Computed values

r2SCAN gives TlTb in P4/mmm (remark: 4f moments left out; the magnetic order is undecided) a largest atomic moment of 0.16 μB, a magnetisation of 0.05 T, a size of the spin polarisation at Fermi level of 28 % and a lead of parallel spins over the best other order of 2 meV per magnetic atom.

r2SCAN predicts that WOBr3 in P42nm has a largest atomic moment of 0.32 μB, a magnetisation of 0.00 T and a lead of parallel spins over the best other order of -5 meV per magnetic atom.

r2SCAN gives Ni5LaH6 in P3m1 (remark: the magnetic order is undecided) a largest atomic moment of 0.35 μB, a magnetisation of 0.10 T and a size of the spin polarisation at Fermi level of 2 %.

r2SCAN+rVV10 gives Ga2Mn2S5 in P-3m1 a largest atomic moment of 4.26 μB, a magnetisation of 0.00 T and a lead of parallel spins over the best other order of -61 meV per magnetic atom.

r2SCAN+rVV10 gives Ca2H2Br in P-3m1 a largest atomic moment of 0.05 μB, a magnetisation of 0.07 T and a size of the spin polarisation at Fermi level of 60 %.

r2SCAN gives Pt3Ni2Ca in P6/mmm a largest atomic moment of 0.50 μB, a magnetisation of 0.00 T, a size of the spin polarisation at Fermi level of 0.0 % and a lead of parallel spins over the best other order of -13 meV per magnetic atom.

r2SCAN predicts that Y3Sc3RuTe2 in P-62m has a largest atomic moment of 0.13 μB, a magnetisation of 0.04 T, a size of the spin polarisation at Fermi level of 10 % and a lead of parallel spins over the best other order of 6 meV per magnetic atom.

r2SCAN+U predicts that MnNi3O6 in R3 has a largest atomic moment of 2.54 μB, a magnetisation of 0.13 T and a lead of parallel spins over the best other order of -28 meV per magnetic atom.